DFT results

tetragonal AuBi3Ca4 [P4/mmm], substitutional Ag impurity at the Au site, sublattice concentration 1/4 by r²SCAN-L (remark: doubtful) -> D(E) averaged from about 0.4 eV below to about 0.4 eV above E_F 0.321 states/eV per atom
MnCo2Sn [P4/mmm], Ge substituting for Sn, 12.5% Ge by BEEF-vdW -> D(E) averaged from about 0.4 eV below to about 0.4 eV above E_F 0.522 states/eV per atom, spin polarisation of the electronic states near the Fermi level 35.48 %, net magnetic moment of the simulation cell (spin only) 40.02 Bohr magnetons, largest single-site spin moment (m_max) 3.208 Bohr magnetons
Heusler Co2ScSn, substitutional Ta impurity at the Sc site, sublattice concentration 1/8 by SOGGA11 -> D(E) averaged from about 0.4 eV below to about 0.4 eV above E_F 0.569 states/eV per atom, spin polarisation of the electronic states near the Fermi level 20.62 %, net magnetic moment of the simulation cell (spin only) 10.02 Bohr magnetons, largest single-site spin moment (m_max) 0.723 Bohr magnetons
tetragonal Mg2Pt9Zr [P4/mmm], substitutional Ni impurity at the Pt site (site 1 of 4), sublattice concentration 1/18 by GGA-PBEsol -> D(E) averaged from about 0.4 eV below to about 0.4 eV above E_F 0.703 states/eV per atom